Computed values

optB88-vdW//r2SCAN+rVV10 predicts that tetrakis(dimethylamido)hafnium adsorbed on a full inhibitor layer of tris(dimethylamino)(methyl)silane (bound by SiMe(NMe2)3 + H* → SiC5H15N2* + C2H7N; 1.4 per nm²), less one molecule per cell, on a-SiO2 (4.1 OH/nm²) (supercell area of 1.45 nm²) (remark: not checked against measurements; one patch of a glass that a learned potential made; the slab has a lower form) has a molecular E_ads, negative for exothermic adsorption of -1.58 eV.